Computed values

Compound, Space group, Case, Functional, Remark, Result
Ti3CoS6, R3, R3 order with 45% unlike pairs, PET-OMat-S (machine-learned potential), -, formation energy -1.16 eV/atom
tetragonal Ca₃In₂O₆, "I4/mmm, #139", at 3 GPa, RS-DDH, -, calculated band gap 3.18 eV
tetragonal CeCoNiAs₂, "P4/nmm, #129", -1.2% uniaxial strain along [110], r²SCAN, -, calculated band gap 0.00 eV
rhombohedral Zn₃InAlSe₆, "R3, #146", +3% biaxial strain in the (0001) plane, B3LYP, -, calculated smallest direct gap 2.382 eV; median energy of the optical transitions 6.450 eV
rhombohedral BaTl₂Se₂O₈, "R3̄m, #166", +1.8% shear strain between [0001] and [11-20], GGA-PBEsol, -, energy relative to the unstrained cell 0.207 meV/atom; shear stress 0.220 GPa
trigonal Cr₄Zn₂CAs, "P3̄m1, #164", -, HSE, -, net magnetic moment 1.81 μB/atom
monoclinic W₄Te₅S₃, "Cm, #8", -, rVV10, -, volume 23.7 Å³/atom
trigonal MgPtF₆, "P3̄1c, #163", -, SevenNet-0 (machine-learned potential), -, volume 12.8 Å³/atom
A15 Cr₃Ru, "Pm3̄n, #223", -, PET-OMat-S (machine-learned potential), -, bulk modulus 232 GPa
trigonal Y₂Pt₃PdAl₂, "P3m1, #156", -, r²SCAN, -, volume 18.7 Å³/atom
orthorhombic Zr₂TiPt₄Si₄, "Immm, #71", -2.4% uniaxial strain along [010], r²SCAN, -, volume 15.9 Å³/atom
cubic UCoSb, "F4̄3m, #216", -, GGA-PBEsol, doubtful, bulk modulus 133 GPa